DFT results

According to r2SCAN meta-GGA, a neutral zinc vacancy defect (site 2 of 4) in Zn₄SSe₃ in Cm (32-atom cell, μ_i = μ_i(pure element)) has a defect formation energy of 3.86 eV.
According to rVV10, a 2D sheet of Te₂As₂S in R-3m (1 ML) has an electron affinity of 4.28 eV.
According to r2SCAN+rVV10, a neutral magnesium-on-vanadium antisite defect in Ru₂VMg in P4/mmm (32-atom cell, μ_i = μ_i(pure element)) has a defect formation energy of 2.22 eV.
According to DFT (PBEsol), a neutral titanium-on-indium antisite defect in InTi₃O in Cmcm (30-atom cell, μ_i = μ_i(pure element)) has a defect formation energy of 0.69 eV.
At the r2SCAN+SOC level, the (11-20) surface of HgZn2S3 in P3m1 (5.8 Å film) (remark: doubtful: it includes the strain energy of another functional's geometry) shows a surface energy of 0.42 J/m2.
According to HSE06 hybrid DFT, the (001) surface of Pd₂Ta in I4/mmm (film 16.7 angstroms in thickness) has a density of states within about 0.2 eV of the Fermi level of 0.354 states/eV per atom.
According to r2SCAN meta-GGA, the (110) surface of HfZr3N4 in P4/mmm (6.8 Å film) has a surface energy of 1.56 J/m2.
At the DFT-LDA level, Sr substituting for Ba in BaNb4O6 in P4/mmm (1 in 4) shows a density of states within about 0.4 eV of the Fermi level of 0.283 states/eV per atom.
According to HSEsol, AlCuPt₂ in Pmmm has a calculated band gap of 0.00 eV.
According to LDA+U, a (100) surface slab of PdRhLaP₂ (film thickness ~8 Å, plane indexed on the ordered lattice) has a density of states within about 0.2 eV of the Fermi level of 0.623 states/eV per atom.
According to vdW-DF, B-diniobium pentoxide in C2/c has a calculated widest gap near the Fermi level of 2.592 eV and a calculated gap between filled and empty levels of 2.592 eV. In experiments on Nb2O5 (phase not stated), the band gap is 3.4 eV (n-type).
At the PBEsol+DMFT level, A15 V₃Sb shows a largest lasting moment of a d shell in the paramagnet of 0.180 μB and a largest instantaneous moment of a d shell of 1.907 μB.